formula & system & functional & remark & result \\
\hline
gaseous WOI2 & name: diiodooxotungsten & B2GP-PLYP-D3(BJ)//ωB97X-D3(BJ) & not checked against measurements & vertical ionization potential 8.03 eV; adiabatic IE 7.97 eV; adiabatic electron affinity EA_ad 2.06 eV \\
gaseous InH2(NMe3) & name: dihydrido(trimethylamine)indium & CCSD(T)//ωB97X-D3(BJ) & not checked against measurements & vertical ionization potential 6.34 eV; adiabatic IE 5.42 eV; VEA 0.33 eV; adiabatic electron affinity EA_ad 0.88 eV; vertical detachment energy of the anion 1.32 eV \\
gaseous BFBr2 & name: dibromofluoroborane & r2SCAN-D4//ωB97X-D3(BJ) & this method's mean absolute error is over its lab check's limit & vertical ionization potential 10.62 eV \\
gaseous IrMeF3 & name: trifluoro(methyl)iridium & CCSD(T)//ωB97X-D3(BJ) & not checked against measurements; a ground state's spin is unsure; spin-contaminated & vertical ionization potential 10.90 eV \\